Compound; Space group; Case; Method; Remark; Work function [eV]
GaNi2Y; -; slab model of the (11-20) surface, about 12 Å thick (on the ordered crystal's own axes), with Al for the outermost Ga; r2SCAN meta-GGA; -; 4.17
Pt5PdGe2Si; Amm2; (010) surface, 22.8 Å film; r2SCAN-L; -; 4.91
W8Ta2Ti; -; slab model of the (001) surface, about 14 Å thick (on the ordered crystal's own axes), with Nb for the outermost W; HSE06 hybrid DFT; -; 3.71
La3Cu2Zn; P4/mmm; (110) surface, 7.7 Å film; vdW-DF3-opt2; -; 3.26
AlGa5Mg6; Immm; (001) facet, 19.2 Å film; SCAN+rVV10; -; 3.86
YNiSiN; P4/nmm; (100) surface, 7.2 Å film; DFT (PBEsol); -; 3.64
Pd2Pt5Mg; I4/mmm; (100) facet, 9.7 Å film; HSE12; -; 5.20
cementite-type Cr3C; -; (010) facet, 9.9 Å film; HSE06 hybrid DFT; -; 4.33
Al2Ag5; R-3m; (0001) facet, 15.8 Å film; DFT (PBEsol); doubtful; 4.64
MnMoAs; -; slab model of the (110) surface, about 8 Å thick (on the ordered crystal's own axes); DFT (PBEsol); -; 4.45
In2AuNiPd; P3m1; (11-20) facet, 4.3 Å film; r2SCAN meta-GGA; -; 4.43
Fe3CoNi; P4mm; (110) surface, 6.9 Å film; HISS; -; 4.02
LaAg2Al2; I4/mmm; (100) surface, 4.5 Å film; r2SCAN meta-GGA; -; 3.85
Al2NiRu2; I4mm; (110) facet, 4.2 Å film; DFT (PBEsol); -; 4.80
SrCa5Mg4; P4/mmm; (110) surface, 11.1 Å film; vdW-DF3-opt1; -; 3.12
Ta2MoGa2; P4/mbm; (100) surface, 10.0 Å film; r2SCAN meta-GGA; -; 4.46
MnFe2PdNi2; -; (110) film, about 7 Å thick, with Pt for the outermost Mn; r2SCAN meta-GGA; -; 4.71
Ba2AgO4; I4/mmm; (001) surface, 19.3 Å film; HSE12s; -; 3.72
CuY2As2; P6_3/mmc; (11-20) facet, 8.1 Å film; SOGGA; -; 3.63
TiSi; Cmcm; (010) facet, 4.7 Å film; vdW-DF2; -; 4.10
MnCuSrSe3; Cmcm; (110) facet, 11.2 Å film; DFT (PBEsol); -; 4.24
SrCuIn3; I4mm; (100) surface, 6.7 Å film; DFT (PBEsol); -; 3.76
CoSeS; P3m1; sheet, 1 layer; r2SCAN+rVV10; doubtful; 5.57
kotulskite (PdTe); P6_3/mmc; (10-10) facet, 10.8 Å film; DFT-LDA; -; 4.91
MoTiC; R3m; (11-20) facet, 9.1 Å film; r2SCAN meta-GGA; -; 3.31
Nb2MnS6; C2/m; nanosheet, 2 layers; r2SCAN meta-GGA; not the ground state; 5.92
HfPdNiAl; P-3m1; (11-20) surface, 10.4 Å film; HISS; -; 4.33
PtNb; -; slab model of the (100) surface, about 9 Å thick, with Ti for the outermost Nb; SCAN+rVV10; -; 4.57
Al3TiN4; I4/mmm; (100) facet, 10.3 Å film; r2SCAN meta-GGA; -; 2.00
Zr4Ag; I4/m; (110) surface, 5.0 Å film; DFT-LDA; -; 2.95
Ag2Ti; P6/mmm; (10-11) facet, 6.7 Å film; OFR2; -; 4.36
PtIr; R-3m; (10-11) facet, 7.1 Å film; DFT (PBEsol); -; 5.57